Computed values

1. Y2CrO5 (space group Pnma): r2SCAN+U shifted to the HSE06 gap refractive index at long wavelengths 2.01, electronic permittivity 4.04, refractive index at 589 nm 2.06, birefringence at long wavelengths 0.017, birefringence at 589 nm 0.018, Abbe number 27
2. Ca2InMoO6 (space group P2_1/c): r2SCAN+U shifted to the HSE06 gap refractive index at long wavelengths 2.17, electronic permittivity 4.71, refractive index at 589 nm 2.33, birefringence at long wavelengths 0.083, birefringence at 589 nm 0.161, onset of direct absorption at 1 per μm 2.01 eV
3. Ag2ZrSeS2 (space group C2/m): r2SCAN shifted to the HSE06 gap refractive index at long wavelengths 2.84, electronic permittivity 8.09, refractive index at 589 nm 3.45, birefringence at long wavelengths 0.156, birefringence at 589 nm 0.598, onset of direct absorption at 1 per μm 1.84 eV
4. BaAg2PuCl8 (space group P-1): r2SCAN+rVV10 shifted to the HSE06 gap refractive index at long wavelengths 2.00, electronic permittivity 4.01, refractive index at 589 nm 1.81, birefringence at long wavelengths 0.292, birefringence at 589 nm 0.394, onset of direct absorption at 1 per μm 1.29 eV
5. Na4Pu3MoN8 (space group Cm): r2SCAN shifted to the HSE06 gap refractive index at long wavelengths 4.93, electronic permittivity 24.3, refractive index at 589 nm 2.77, birefringence at long wavelengths 4.503, birefringence at 589 nm 0.559, onset of direct absorption at 1 per μm 0.42 eV
6. Ba3MgSb2O9 (space group P6_3/mmc): r2SCAN shifted to the HSE06 gap refractive index at long wavelengths 1.89, electronic permittivity 3.58, refractive index at 589 nm 1.92, birefringence at long wavelengths 0.010, birefringence at 589 nm 0.011, Abbe number 46
7. CaCuMg14O16 (space group P4/mmm): r2SCAN shifted to the HSE06 gap refractive index at long wavelengths 1.76, electronic permittivity 3.10, refractive index at 589 nm 1.84, birefringence at long wavelengths 0.227, birefringence at 589 nm 0.383, onset of direct absorption at 1 per μm 3.12 eV
8. DyMoO4Br (space group P-1): r2SCAN shifted to the HSE06 gap refractive index at long wavelengths 2.02, electronic permittivity 4.09, refractive index at 589 nm 2.08, birefringence at long wavelengths 0.129, birefringence at 589 nm 0.143, Abbe number 24
9. Pb3SI3Br (space group P2_1/m): r2SCAN shifted to the HSE06 gap with spin–orbit coupling refractive index at long wavelengths 2.69, electronic permittivity 7.21, refractive index at 589 nm 3.05, birefringence at long wavelengths 0.126, birefringence at 589 nm 0.199, onset of direct absorption at 1 per μm 2.36 eV
10. CsCmTe4 (space group P4/nbm): r2SCAN+rVV10 shifted to the HSE06 gap refractive index at long wavelengths 3.02, electronic permittivity 9.13, refractive index at 589 nm 3.76, birefringence at long wavelengths 0.845, birefringence at 589 nm 1.710, onset of direct absorption at 1 per μm 1.66 eV
11. C20H20F4N8O10 (space group P-1): r2SCAN+rVV10 shifted to the HSE06 gap refractive index at long wavelengths 1.71, electronic permittivity 2.92, refractive index at 589 nm 1.75, birefringence at long wavelengths 0.369, birefringence at 589 nm 0.411, Abbe number 24
12. silicon (space group P222_1): r2SCAN shifted to the HSE06 gap refractive index at long wavelengths 3.41, electronic permittivity 11.6, refractive index at 589 nm 4.03, birefringence at long wavelengths 0.073, birefringence at 589 nm 0.128, onset of direct absorption at 1 per μm 1.96 eV [observed: Si (Fd-3m): refractive index = 3.42 (infrared); Si (phase not stated): electronic permittivity = 12 (below interband, above phonon frequencies)]